CuIn$_4$ (Im$\bar{3}$m) by PET-OMat-S (machine-learned potential) -> shear modulus (Hill average) 11.85 GPa, Young's modulus (Hill average) 32.62 GPa, elastic constant C11 73.52 GPa, elastic constant C12 29.37 GPa, elastic constant C44 7.60 GPa, Poisson's ratio (Hill average) 0.377
ZrV$_2$SiC$_4$ (P3m1), same cell size and shape as ZrMo$_2$SiC$_4$ by r²SCAN+SOC -> calculated band gap 0.00 eV